Simulation summary

Task: estimate the ωB97X-D3(BJ) result for the gas-phase ligand exchange RhCl3 + BH3 → RhHCl2 + BH2Cl.
Answer: second reactant's reacting B–H bond length 1.20 angstrom, MBO of the reacting B–H bond in reactant 2 0.98 and Hirshfeld charge on B in the second reactant 0.18 e

Task: estimate the transition-state theory on rev-vdW-DF2//r2SCAN+rVV10 (no better than guessing on published processes) result for the initial uptake of MoF6 with no inhibitor on bare Cu(100) vs. amorphous Si3N4 (4.3 nm⁻² NH2, 4.3 nm⁻² NH) (at 10 Pa precursor) (remark: this method missed its lab check on sticking probabilities; first steps on ideal surfaces, not a film's selectivity; one patch of a glass that a learned potential made; the limits are for a further step that takes 1 s or no time; the slab has a lower form; this approach missed its lab check on selectivity; uptake on Cu(100) may be too high).
Answer: lower limit of log10 of the uptake-rate ratio Cu(100)/Si3N4 at 250 °C -10.1, lower limit of log10 of the uptake-rate ratio Cu(100)/Si3N4 at 400 °C -10.0, lower limit of log10 of the uptake-rate ratio Cu(100)/Si3N4 at 550 °C -9.9, upper bound of log_10(r_Cu(100)/r_Si3N4), r = uptake rate, at 250 °C -2.0, upper bound of log_10(r_Cu(100)/r_Si3N4), r = uptake rate, at 400 °C -1.1 and upper bound of log_10(r_Cu(100)/r_Si3N4), r = uptake rate, at 550 °C -0.6